{"formula": "Ba2InO3F (100)", "sg": "P4/nmm", "case": "6.2 Å film", "xc": "optPBE-vdW", "VBM depth below vacuum [eV]": 4.34}
{"formula": "rubidium tin trichloride (100)", "sg": "P21/m", "case": "5.5 Å film", "xc": "PBEsol+D3", "VBM depth below vacuum [eV]": 6.36}